DFT results

Crystal  Space group  Case  Functional  Remark  Local spin population from Voronoi analysis [electrons]
polar orthorhombic hafnium dioxide  Pca21  complex of C at the O position and C at the O position, charge -1, spin 1/2, on the O site with 4 Hf at a mean 2.18 Å and the O site with 4 Hf at a mean 2.18 Å, about C1 symmetry, nucleus: Hf with 6 O at 2.04 to 2.26 Å and 1 C at 2.45 Å, 3.55 Å from the atom with the most spin, mean of 2 alike  DD-PBE0 on HSE06 geometries  the electron may be partly the host's own  0.067